DFT results

Ti2CAs [R-3m]
functional: PET-OMAD-S (machine-learned potential)
remark: doubtful: it relaxed to a cell whose proportions differ from the given one's by over 8%
polycrystalline shear modulus in the Voigt-Reuss-Hill approximation: 46.43 GPa
Hill Young's modulus E_H: 127.0 GPa
C11: 223.5 GPa
C12: 126.3 GPa
C13: 129.4 GPa
C33: 217.4 GPa

MgZn2O3 [P-3m1], (10-10) surface, 7.8 Å film
functional: r2SCAN+D3(BJ)
surface formation energy: 2.61 J/m2

BaAuIn3 [I4mm]
functional: MACE-MPA-0 (machine-learned potential)
atomic volume: 28.8 A^3/atom

Zr3Ti2Zn [P4/mmm]
functional: PET-MAD-S 1.6 (machine-learned potential)
E_form: -0.06 eV/atom

CaSc2Pt3 [P4/mmm], yttrium at the calcium position (Y_Ca), sublattice concentration 1/4
functional: r2SCAN+SOC
density of states within about 0.4 eV of the Fermi energy: 0.498 states/eV per atom

In2Sb2TeS5 [Cm]
functional: r2SCAN+D3(BJ)
atomic volume: 25.1 A^3/atom

ordered CoPTe0.75Se0.25 [Pc]
functional: HSEsol
calculated E_g: 0.99 eV

CaHgBr2 (11-20) [R-3m], film thickness 6.2 Å
functional: rev-vdW-DF2
remark: doubtful: it includes the strain energy of another functional's geometry
surface formation energy: 0.35 J/m2

Sc6Al2O [Fm-3m], sulfur at the oxygen position (S_O), sublattice concentration 1/4
functional: SevenNet-l3i5 (machine-learned potential)
substitutional energy: 3.19 eV

HfPdCu (110) [I4mm], film thickness 11.9 Å
functional: HISS
calculated E_g: 0.00 eV

famatinite Cu3SbS4 [I-42m], Ta substituting for Cu (site 1 of 2), 1 in 12
functional: HSE06
remark: doubtful: it includes the strain energy of another functional's geometry
substitutional energy: -0.25 eV

Cd4ZnSeTe4 [I-4m2]
functional: PBEsol
frequency of the lowest Γ-point optical mode (negative values denote imaginary frequencies): 29.24 cm^-1